Calculated properties

When La2MnRh4Sb3 (No. 115) is calculated with DFT-r2SCAN, the principal EFG component Vzz at the La site is 2.07 ×10²¹ V/m², the (Vxx − Vyy)/Vzz at the La site is 0.70, the magnitude of the La quadrupole coupling constant is 10.3 MHz, the max. NQR freq. (La) is 2.09 MHz, the principal EFG component Vzz at the Mn site is 3.22 ×10²¹ V/m² and the (Vxx − Vyy)/Vzz at the Mn site is 0.08.
When LaNi2As2 (P4/nmm) is calculated with DFT-r2SCAN, the principal EFG component Vzz at the La site is 0.09 ×10²¹ V/m², the (Vxx − Vyy)/Vzz at the La site is 0.00, the magnitude of the La quadrupole coupling constant is 0.431 MHz and the max. NQR freq. (La) is 0.092 MHz.
When YPd3 (No. 194) is calculated with DFT-r2SCAN, the principal EFG component Vzz at the Y site is -0.70 ×10²¹ V/m², the (Vxx − Vyy)/Vzz at the Y site is 0.00, the principal EFG component Vzz at the Pd site is -5.20 ×10²¹ V/m², the (Vxx − Vyy)/Vzz at the Pd site is 0.80, the magnitude of the Pd quadrupole coupling constant is 82.9 MHz and the max. NQR freq. (Pd) is 22.7 MHz.
When SrLaPd2 (Amm2) is calculated with DFT-r2SCAN, the principal EFG component Vzz at the Sr site is -0.20 ×10²¹ V/m², the (Vxx − Vyy)/Vzz at the Sr site is 0.38, the magnitude of the Sr quadrupole coupling constant is 1.49 MHz, the max. NQR freq. (Sr) is 0.245 MHz, the principal EFG component Vzz at the La site is 3.20 ×10²¹ V/m² and the (Vxx − Vyy)/Vzz at the La site is 0.08.
When LaPS4 (No. 11) is calculated with r2SCAN+rVV10, the principal EFG component Vzz at the La site is -9.52 ×10²¹ V/m², the (Vxx − Vyy)/Vzz at the La site is 0.56, the magnitude of the La quadrupole coupling constant is 47.4 MHz, the max. NQR freq. (La) is 9.83 MHz, the principal EFG component Vzz at the P site is -0.91 ×10²¹ V/m² and the (Vxx − Vyy)/Vzz at the P site is 0.47.
We ran r2SCAN+rVV10 on Rb2BaSnTe4 (No. 121) and found that its principal EFG component Vzz at the Rb site is -4.25 ×10²¹ V/m², its (Vxx − Vyy)/Vzz at the Rb site is 0.13, its magnitude of the Rb quadrupole coupling constant is 13.7 MHz, its max. NQR freq. (Rb) is 6.88 MHz, its principal EFG component Vzz at the Ba site is -9.70 ×10²¹ V/m² and its (Vxx − Vyy)/Vzz at the Ba site is 0.00.
We ran DFT-r2SCAN on Pd4AgAl (No. 123) and found that its principal EFG component Vzz at the Ag site is -1.48 ×10²¹ V/m², its (Vxx − Vyy)/Vzz at the Ag site is 0.00, its principal EFG component Vzz at the Al site is -0.44 ×10²¹ V/m², its (Vxx − Vyy)/Vzz at the Al site is 0.00, its magnitude of the Al quadrupole coupling constant is 1.57 MHz and its max. NQR freq. (Al) is 0.472 MHz.
We ran r2SCAN+U+rVV10 on Pb5Cu2(CO3)(SO4)3(OH)6 (No. 31) and found that its principal EFG component Vzz at the Cu site is -16.3 ×10²¹ V/m², its (Vxx − Vyy)/Vzz at the Cu site is 0.08, its magnitude of the Cu quadrupole coupling constant is 86.5 MHz, its max. NQR freq. (Cu) is 43.3 MHz, its principal EFG component Vzz at the C site is 2.85 ×10²¹ V/m² and its (Vxx − Vyy)/Vzz at the C site is 0.05.
We ran r2SCAN+U on CaNi2PaO6 (No. 4) and found that its principal EFG component Vzz at the Ca site is -3.83 ×10²¹ V/m², its (Vxx − Vyy)/Vzz at the Ca site is 0.87, its magnitude of the Ca quadrupole coupling constant is 3.78 MHz and its max. NQR freq. (Ca) is 0.744 MHz.
When CaPt4In6 (No. 187) is calculated with DFT-r2SCAN, the principal EFG component Vzz at the Ca site is -1.17 ×10²¹ V/m², the (Vxx − Vyy)/Vzz at the Ca site is 0.00, the magnitude of the Ca quadrupole coupling constant is 1.15 MHz and the max. NQR freq. (Ca) is 0.246 MHz.
When K3NS2O6·H2O (P-1) is calculated with DFT-r2SCAN, the principal EFG component Vzz at the N site is 8.76 ×10²¹ V/m², the (Vxx − Vyy)/Vzz at the N site is 0.81, the magnitude of the N quadrupole coupling constant is 4.33 MHz and the max. NQR freq. (N) is 4.13 MHz.
When Sb3Te2S8 (No. 12) is calculated with r2SCAN+rVV10, the principal EFG component Vzz at the Te site is 20.8 ×10²¹ V/m² and the (Vxx − Vyy)/Vzz at the Te site is 0.33.